Calculated properties

Crystal, System, Functional, Remark, Lower limit on log10 of the uptake rate on H-terminated Ge normalized to that on SiO2 at 400 °C, Lower limit on log10 of the uptake rate on H-terminated Ge normalized to that on SiO2 at 500 °C, Lower limit on log10 of the uptake rate on H-terminated Ge normalized to that on SiO2 at 600 °C, Upper limit on the base-10 logarithm of the ratio of precursor uptake rates on hydrogen-passivated germanium versus SiO2 at 400 °C, Upper limit on the base-10 logarithm of the ratio of precursor uptake rates on hydrogen-passivated germanium versus SiO2 at 500 °C, Upper limit on the base-10 logarithm of the ratio of precursor uptake rates on hydrogen-passivated germanium versus SiO2 at 600 °C
H-terminated Ge(100)-(2×1) (one H per dimer atom) vs. a-SiO2 (4.1 OH/nm²), "initial uptake of GeCl4 with no inhibitor, under 10 Pa of precursor", transition-state theory on optB88-vdW//r2SCAN+rVV10 (no better than guessing on published processes), "r2SCAN+rVV10 missed its lab check on sticking probabilities; first steps on ideal surfaces, not a film's selectivity; one patch of a glass that a learned potential made; the limits are for a further step that takes 1 s or no time; the reference surface relaxed to a lower form; the slab has a lower form; this approach missed its lab check on selectivity; uptake on H-terminated Ge is rough; uptake on SiO2 may be too high", -2.6, -3.8, -4.6, 0.8, 0.8, 0.8